Simulation summary

According to GGA-PBEsol, the (11-20) surface plane of Hf3O (#182) (slab thickness = 11.0 Å) has an electronic density of states near the Fermi level (within about 0.2 eV) of 0.726 states/eV per atom.
At the GGA-PBEsol level, a (001) film of Rh4Pd (about 14 Å thick ({110} on the underlying cubic axes)) shows an electronic density of states near the Fermi level (within about 0.2 eV) of 1.648 states/eV per atom.
At the vdW-DF3-opt1 level, the (0001) surface plane of Pd3Pt2Y (#166) (slab thickness = 7.0 Å) (remark: doubtful) shows an electronic density of states near the Fermi level (within about 0.2 eV) of 0.992 states/eV per atom.
At the GGA-PBEsol level, the (100) surface plane of Sn2Al2Ba (#129) (slab thickness = 5.1 Å) (remark: doubtful) shows an electronic density of states near the Fermi level (within about 0.2 eV) of 0.466 states/eV per atom.
At the GGA-PBEsol level, the (0001) surface plane of TaCs2Br6 (#164) (slab thickness = 6.3 Å) shows an electronic density of states near the Fermi level (within about 0.2 eV) of 1.133 states/eV per atom.
According to r²SCAN, the (11-20) surface plane of AlTaTiN (#187) (slab thickness = 7.5 Å) has an electronic density of states near the Fermi level (within about 0.2 eV) of 0.615 states/eV per atom.
According to GGA-PBEsol, the (10-10) surface of Hf3Zr3GaSb2 (P-62m) (13.0 Å film) has an electronic density of states near the Fermi level (within about 0.2 eV) of 0.989 states/eV per atom.
At the r2SCAN+SOC level, the (100) surface plane of AuSrP (#119) (slab thickness = 4.3 Å) (remark: doubtful) shows an electronic density of states near the Fermi level (within about 0.2 eV) of 0.333 states/eV per atom.